DFT results

formula, symmetry, case, theory, remark, result
Cu3AgCd2I8, C2, -, GFN1-xTB (tight binding), -, average volume per atom 34.3 Å^3/atom
elemental silicon (Si), C2/m, "(001) surface plane, 12.5 Å film, hydrogen-capped", DFT (PBEsol), -, EA 3.87 eV
Sc2ZrGa2, P4/mbm, "Si incorporated on the Ga sublattice (SiGa), 1 in 12", DFT-LDA, -, DOS near EF (about ±0.4 eV) 1.136 states/eV per atom
BaCuBi, P-6m2, "(11-20) surface plane, 11.6 Å film", HISS, -, theoretical bandgap 0.65 eV
ordered ZnS0.625Te0.375, Cm, -, HSE06 hybrid DFT, -, lattice constant a 27.27 Å; b 4.031 Å; c 6.969 Å
ordered TiSi0.75Ge0.25, P2/m, "neutral Si vacancy (VSi) (site 3 of 3), 32-atom cell", DFT (PBEsol), -, DOS near EF (about ±0.4 eV) 0.669 states/eV per atom
Al8NP7, P-4m2, "neutral P-on-N antisite (PN), 64-atom cell", WC, -, theoretical widest band gap in the vicinity of the Fermi level 0.966 eV; theoretical energy gap between occupied and unoccupied states 0.966 eV
ordered Mg0.4Cd0.6S0.8Te0.2, I-4m2, "Cu incorporated on the Mg sublattice (CuMg), 25% Cu", DFT (PBEsol), "doubtful: the moment doesn't fit the electron count, so bands are partly filled on this k-mesh", theoretical widest band gap in the vicinity of the Fermi level 0.922 eV; theoretical energy gap between occupied and unoccupied states 0.000 eV
Y4Ni2SnGe4, P-1, -, HSE06 hybrid DFT, -, DOS near EF (about ±0.4 eV) 0.302 states/eV per atom
Ti4CoNiAl5, Pm, -, DFT (PBEsol), -, longitudinal wave velocity of the polycrystalline aggregate 7.163 km s⁻¹; transverse wave speed cT in a polycrystalline solid 4.183 km s⁻¹; Debye temperature (elastic) 558.8 K
Ba2AgSbO6, I4/m, "(100) surface plane, 8.4 Å film", vdW-DF-cx, doubtful: it includes the strain energy of another functional's geometry, specific surface energy 1.19 J/m²
K2Mg2Si2O7, P-31m, -, DFT (PBEsol), -, ΔHf -2.65 eV per atom